Computed values

BaTi₂SnO₆ (space group #225) / DFT-PBEsol / atomic volume: 12.3 Å^3/atom
perovskite Ti₃AlN, at 3 GPa / DFT-PBEsol (remark: without LO-TO splitting) / highest phonon wavenumber at q = 0 (without LO–TO splitting): 669 cm^-1